Formula  Space group  System  Theory  Remark  Result
MgHgSi2P4  I-4, no. 82  silver atom occupying a mercury lattice site (Ag_Hg), sublattice concentration 1/5  HSE06  -  calculated max. energy gap near E_F 1.689 eV; calculated occupied-unoccupied gap 0.000 eV
HfGaAl  P4/nmm, no. 129  (100) slab, thickness t = 5.8 Å  PET-MAD-S 1.6 (machine-learned potential)  -  surface energy σ 1.79 J/m²
Ti4GeSi  P4/mcc, no. 124  (101) slab, thickness t = 3.9 Å  HSE06  -  calculated band-gap energy 0.00 eV
Rb2Mo3As3  P-6m2  K substituting for Rb (site 1 of 2), 1 in 8  PBEsol  -  substitution energy E_sub 0.08 eV
SrPb2O2Cl2  C2/m, no. 12  neutral strontium vacancy (V_Sr), supercell of 28 atoms  PBEsol  -  calculated max. energy gap near E_F 2.362 eV; calculated occupied-unoccupied gap 0.046 eV
Sr2PdIn2Sn4  I4/mmm, no. 139  -  r²SCAN  -  D(E) averaged from about 0.4 eV below to about 0.4 eV above E_F 0.467 states/eV per atom
Ti2NiAl  I4/mmm  (100) surface, 6.2 Å film  LDA  -  WF 4.16 eV
AcMnOTe2  C2/m, no. 12  neutral actinium interstitial (Ac_i), 30 atoms per supercell, pure elements as reference  PBEsol  not the ground state  defect formation enthalpy ΔH_f 1.41 eV
ScGeSe3  Cmc21  sheet, 2 layers  vdW-DF-C09  -  calculated band-gap energy 0.00 eV
Rb2Li2PbO4  C2/m  -  MACE-MPA-0 (machine-learned potential)  -  average volume per atom 15.2 A^3/atom
Sr3CoRh2Ir3Ge6  F222, no. 22  -  MACE-MPA-0 (machine-learned potential)  -  enthalpy of formation -0.67 eV atom⁻¹
Nb2WMo  -  slab model of the (110) surface, ~9 Å thick, outermost Mo replaced by Ta  WC  -  D(E) averaged from about 0.2 eV below to about 0.2 eV above E_F 0.883 states/eV per atom